an As dangling bond (backed by two Ga and one As) with O in place of the As near the interface of Al2O3 on As-terminated GaAs(001), 1.2 Å into the GaAs from interface 2, the lower As-terminated (001) face of GaAs against Al2O3
functional: HSE
remark: one site in one model; this method missed its lab check
energy of the -1/-2 transition level relative to the valence-band edge of GaAs: 0.75 eV